formula; case; theory; remark; free-surface segregation energy from a substitutional site in bulk NiAl (negative if bound) (solute on the Ta fracture surface) [eV]
Si substituting for Ni at the coincidence interface of NiAl(110) with bcc Ta(110); one solute atom per 0.70 nm², with Ta strained 0.1% and 0.1% to fit a 2:3 surface-cell match at 0° rotation; r2SCAN meta-GGA; "not checked against measurements; an idealized interface, with no sites tried inside the Ta; a lower, rearranged form isn't counted; the conductor would break within itself first"; -1.76